Task: estimate the DFT (r2SCAN) result for Cl<sub>i</sub> in ordered Sc<sub>0.125</sub>Al<sub>0.875</sub>N (Cm) (an ordered alloy) (remark: the guest may have taken a host atom's site; this charge state isn't settled).
Answer: nearest-neighbour Cl–Al distance, charge state +4 2.29 Å